Calculated properties

Calculations on BaCaO6Ti2 in #123 with DFT-PBEsol yield an electron band mass of 0.55 m_e.
With GLLB-SC, we obtain for AlB3N4 in #6 (uniaxial strain ε = -1% along [100]) an electron band mass of 0.68 m_e.
With PBE+D3(BJ), we obtain for hexagonal Li3Sb in P63/mmc an electron band mass of 0.25 m_e.
With DFT-PBE, we obtain for GeO8SiZr2 in #82 an electron band mass of 1.58 m_e.
Calculations on CaZrO2I2 in P4mm (at 2 GPa) with DFT-PBEsol yield an electron band mass of 0.73 m_e.
With DFT-PBEsol, we obtain for C4Si3Sn in #215 an electron band mass of 0.59 m_e.
With revPBE, we obtain for an isolated sheet of GeS an electron band mass of 0.32 m_e.
With r²SCAN+D3(BJ)-ATM, we obtain for GeO8Si2Sn in #6 (+1.5% (001) biaxial strain) an electron band mass of 0.34 m_e.
Calculations on InN3Sc2 in #164 (uniaxial strain ε = -2% along [0001]) with DFT (LDA) yield an electron band mass of 0.53 m_e.
With GLLB-SC, we obtain for ScAgBr4 in P2/m (remark: doubtful) an electron band mass of 1.53 m_e.
With PBE+D3(BJ), we obtain for S10Sn4Ti in #164 (remark: doubtful) an electron band mass of 0.99 m_e.
With PBE+D3, we obtain for LaGaO3 in Imma (-0.75% uniaxial strain along [001]) an electron band mass of 0.39 m_e.
Calculations on Ba3CdO9Ta2 in #164 with DFT-PBE yield an electron band mass of 0.97 m_e.
Calculations on AlGa3N4 in #8 with DFT-PBE yield an electron band mass of 0.20 m_e.
With DFT-PBE, we obtain for N2OTi2 in #9 (-3.6% biaxial strain in (001), no Poisson relaxation) (remark: doubtful: the result may have an error that comes from the set-up or the analysis) an electron band mass of 1.48 m_e.
Calculations on O6PbSrTi2 in #123 (+0.75% (001) biaxial strain) with DFT-r2SCAN (remark: doubtful: the result may have an error that comes from the set-up or the analysis) yield an electron band mass of 0.68 m_e.